Calculated properties

PBEsol ΔSCF on r²SCAN geometries gives interstitial N in monoclinic ZrO2 (space group P21/c) (charge +3, atom: Zr with 7 O at 2.00 to 2.34 Å and 1 N at 2.70 Å, 2.7 Å from the defect) (remark: such values missed their lab check, which had only other elements) a Zr 3d XPS chemical shift relative to the defect-free host of 0.80 eV.